## LiNi₄Al₃ (P4/mmm, #123)
r2SCAN results
V_zz(Li): 0.01 ×10²¹ V/m²